Simulation summary

Cd2Si2P3As (C2) / DFT-r2SCAN (remark: without LO-TO splitting) / top optical phonon 475 cm-1
PdPtSb$_2$ (P$\bar{3}$m1) / DFT-r2SCAN / volume 20.8 Å³/atom
YNiGa (P63/mmc) / DFT-r2SCAN (remark: doubtful) / density of states within about 0.2 eV of the Fermi level 0.727 states/eV per atom
HfIrLiSi (F$\bar{4}$3m) / PET-OMat-S (machine-learned potential) / energy of formation -0.82 eV/atom
ScNbAl4 (F-43m) / optB88-vdW / volume 16.8 Å³/atom
AuI$_2$Li$_4$N (Immm) / DFT-PBEsol (remark: doubtful) / mean electronic relative permittivity 5.419 / long-wavelength refractive index (mean over directions) 2.328
Ag$_3$Pd$_5$ (Cmmm) / DFT-r2SCAN / volume 15.7 Å³/atom
CsInNbTe$_4$Tl (I222) / LAK / mean electron mass 0.92 m_e
Sn$_4$Ta$_3$V (Amm2) / PET-OMat-S (machine-learned potential) / volume 22.2 Å³/atom
chalcopyrite As$_2$MgSn (I$\bar{4}$2d) / PET-OMat-S (machine-learned potential) / highest zone-centre vibration of the computed cell 273.3 cm⁻¹
GeSi$_6$Sn (Pm), +2.25% shear strain between [100] and [001] / r2SCAN+SOC (remark: doubtful: the gap is so narrow that the bands may be crossed or inverted) / theoretical smallest direct gap 0.262 eV
Au$_2$CaP$_2$Sr (Imm2) / DFT-r2SCAN / highest zone-centre vibration of the computed cell 317.4 cm⁻¹ / energy of mixing from SrAuP and CaAuP in the P63/mmc structure 10.14 meV/atom
Ca$_2$Ga$_4$Sr (Immm), +3.6% biaxial strain in the (001) plane, other dimensions held / PET-OMAD-S (machine-learned potential) / lowest optical phonon at the zone centre (negative if imaginary) 64.21 cm⁻¹
Ca4SbTe2Cl (I4/mmm) / AK13 / mean electronic relative permittivity 5.259 / long-wavelength refractive index (mean over directions) 2.293
NaLi2MoF6 (R-3), +3% uniaxial strain along [0001] / PBEsol+SOC / net moment 0.30 μB/atom
RbRhTe$_2$ (R$\bar{3}$m) / PBEsol0 / volume 28.2 Å³/atom
KNaSb$_2$Zn$_2$ (P$\bar{3}$m1) / SOGGA / elastic constant C13 11.00 GPa / elastic constant C33 19.55 GPa / elastic constant C44 14.05 GPa / Poisson's ratio (Hill average) 0.203 / longitudinal speed of sound in a polycrystal 3.514 km/s / transverse speed of sound in a polycrystal 2.146 km/s
Ba4Zn4SiGePb2 (Imm2) / DFT-r2SCAN / density 6.073 g/cm³ / mean distance to the nearest neighbour 2.936 Å / lattice constant a 4.585 Å / lattice constant b 19.87 Å / lattice constant c 7.957 Å / mean distance from Si to its 3 nearest neighbours 2.619 Å
Al$_8$BaSr$_3$ (P3m1) / PET-OMat-S (machine-learned potential) / elastic constant C44 27.99 GPa / Poisson's ratio (Hill average) 0.198 / longitudinal speed of sound in a polycrystal 5.020 km/s / transverse speed of sound in a polycrystal 3.082 km/s / elastic Debye temperature 348.8 K
AlB$_3$Ga$_3$N$_7$ (R3m), at 12 GPa / revTPSS / theoretical band gap 2.57 eV
Al$_5$Ga$_3$Sb$_8$ (R3m) / DFT-PBEsol / energy of formation -0.12 eV/atom
Ga$_2$MgSrZn (I$\bar{4}$m2), +1.5% biaxial strain in the (110) plane, other dimensions held / rev-vdW-DF2 / density of states within about 0.2 eV of the Fermi level 0.445 states/eV per atom / energy relative to the unstrained cell 3.280 meV/atom / mean in-plane stress, positive in tension 1.574 GPa
discandium carbide (Sc$_2$C) (I4$_1$/amd) / r2SCAN-L (remark: doubtful: it includes the strain energy of another functional's geometry) / energy of formation -0.56 eV/atom
CaCuO$_2$ (C2/m), on the lattice of CaAuO2 / PBEsol+DMFT / theoretical band gap 1.22 eV; vs experimental value: unstrained CaCuO2 (P4/mmm): band gap 1.5 eV